DFT results

formula & symmetry & case & theory & remark & result \\
\hline
Co$_{7}$Hf$_{4}$Ge$_{6}$ & Im$\bar{3}$m & substitutional vanadium impurity at the cobalt site (6-fold site), sublattice concentration 1/14 & DFT-r2SCAN & - & density of states within about 0.4 eV of the Fermi level 0.473 states/eV per atom \\
ZrSe$_{2}$ & R$\bar{3}$m & - & rVV10 & doubtful: the gap is so narrow that the bands may be inverted & hole mass (harmonic mean over directions) 0.254 m_e \\
GaIr$_{3}$Sc$_{2}$ & P$\bar{3}$m1 & substitutional indium impurity at the gallium site (InGa), sublattice concentration 1/6 & DFT-HSE06 & doubtful & density of states within about 0.4 eV of the Fermi level 0.092 states/eV per atom \\
La3Pt2NiIn3 & P-62m & (10-10) surface, 19.7 Å film & HISS & - & density of states within about 0.2 eV of the Fermi level 0.627 states/eV per atom \\
CsBr & - & (10$\bar{1}$0)-cut slab, ~13 Å thick, outermost Cs replaced by Tl & DFT-HSE06 & - & ionization energy 6.22 eV \\
Cd$_{2}$PbCs$_{2}$Se$_{4}$ & C2/m & - & DFT-PBEsol & - & volume 32.0 Å³/atom \\
Au$_{6}$La$_{5}$Ca & C2/m & neutral native calcium interstitial ($\mathrm{Ca_{i}}$), 24-atom host supercell & DFT (LDA) & - & density of states within about 0.4 eV of the Fermi level 0.846 states/eV per atom \\
HfScN$_{2}$ & P4/mmm & substitutional titanium impurity at the hafnium site (TiHf), sublattice concentration 1/8 & DFT-PBEsol & - & density of states within about 0.4 eV of the Fermi level 0.232 states/eV per atom \\